At the ωB97X-D3(BJ) level, gaseous Co(NH2) (name: amidocobalt) shows a Co–N separation of 1.812 Å.